Q: What does r2SCAN+rVV10 give for monoclinic Lu5KS8 in C2/m, #12?
A: The mean K Bader volume is 25.1 Å3, the mean Lu Bader volume is 13.7 Å3 and the mean S Bader volume is 31.4 Å3.

Q: What does r2SCAN+rVV10 give for rhombohedral SrTl4Br6 in R-3c, #167?
A: The principal EFG component V_zz at the Sr site is -0.057 ×10²¹ V/m², the electric field gradient asymmetry η at the strontium nucleus is 0.00, the size of the Sr NMR quadrupolar coupling C_Q is 0.418 MHz, the Sr NQR frequency ν_NQR (highest line) is 0.070 MHz, the principal EFG component V_zz at the Br site is 3.01 ×10²¹ V/m² and the electric field gradient asymmetry η at the bromine nucleus is 0.73.

Task: estimate the r2SCAN result for cubic Al5Y3S12 in Ia-3d, #230.
Answer: average Bader charge of Y 2.08 e, average Bader charge of Al 2.37 e and average Bader charge of S -1.51 e

Q: What does r2SCAN+rVV10 give for C8H10F3N3O3 in P-1?
A: The shear modulus is 4.7 GPa, the modulus of elasticity is 12.6 GPa, the Poisson's ratio (μ) is 0.34, the D_calc is 1.65 g/cc, the inverse volume compressibility is 12.4 GPa and the universal anisotropy index A^U is 3.9.